4H-SiC (P6_3mc), Ti interstitial defect (Ti_i), 4H polytype, charge +3, spin 1/2, about Cs symmetry, nucleus: C with 4 Si at 1.77 to 1.90 Å, 3.96 Å from the atom with the most spin
functional: DD-PBE0 on HSE06 geometries
¹³C isotropic hyperfine parameter a_iso: 5.79 MHz
b(¹³C) (where A∥ = a + 2b): 0.91 MHz
Voronoi spin population of the atom: 0.005 electrons

C (Fd-3m), vacancy of C next to interstitial H, charge 0, spin 3/2, about C3v symmetry, nucleus: C with 4 C at 1.49 to 1.55 Å, 1.49 Å from the atom with the most spin, mean of 6 alike
functional: DD-PBE0 on HSE06 geometries
remark: a state with opposed spins is lower; not HSE06's ground state
¹³C isotropic hyperfine parameter a_iso: -6.57 MHz
b(¹³C) (where A∥ = a + 2b): 0.81 MHz
Voronoi spin population of the atom: 0.003 electrons

diamond cubic Si (Fd-3m), interstitial C next to interstitial H, charge 0, spin 1/2, about C1 symmetry, nucleus: C with 1 H at 1.10 Å and 3 Si at 1.84 to 1.91 Å, part of the defect, 1.84 Å from the atom with the most spin
functional: r2SCAN on HSE06 geometries
remark: rough, as it's sensitive to the k-mesh; in a test radical the isotropic part was over 25% off the all-electron value
¹³C isotropic hyperfine parameter a_iso: 11.3 MHz
b(¹³C) (where A∥ = a + 2b): 2.10 MHz

AlN (aluminum nitride), C substitutional on Al (C_Al), charge +2, spin 1/2, about Cs symmetry, nucleus: C with 3 N at 1.41 Å, part of the defect, 2.76 Å from the atom with the most spin
functional: PBEsol on HSE06 geometries
¹³C isotropic hyperfine parameter a_iso: 2.54 MHz
b(¹³C) (where A∥ = a + 2b): 0.66 MHz
Voronoi spin population of the atom: 0.006 electrons

α-quartz SiO2 (P3221), C on O's site next to C on O's site, charge +1, spin 1/2, about C1 symmetry, nucleus: C with 1 C at 1.30 Å and 2 Si at 1.87 Å, part of the defect and with the most spin
functional: DD-PBE0 on HSE06 geometries
remark: this charge is never the stable one
¹³C isotropic hyperfine parameter a_iso: 7.33 MHz
b(¹³C) (where A∥ = a + 2b): 35.7 MHz
Voronoi spin population of the atom: 0.357 electrons

h-BN, C substitutional on N (C_N), at the measured lattice, charge 0, spin 1/2, about D3h symmetry, nucleus: C with 3 B at 1.51 Å, part of the defect and with the most spin
functional: DD-PBE0 on HSE06 geometries
¹³C isotropic hyperfine parameter a_iso: 28.7 MHz
b(¹³C) (where A∥ = a + 2b): 55.1 MHz
Voronoi spin population of the atom: 0.618 electrons